{"formula": "AlNi", "sg": "Pm3̄m, No. 221", "case": "Au dopant on an Al site, rich conditions defined by equilibrium with the elemental solids or by vacancy formation energies falling to zero, other intermetallic or compound phases disregarded", "xc": "PBEsol on r2SCAN geometries", "remark": "not checked against measurements", "solution energy of Au under Ni-rich conditions, relative to bulk Au [eV]": -0.06, "solution energy of Au under Al-rich conditions, relative to bulk Au [eV]": 1.05}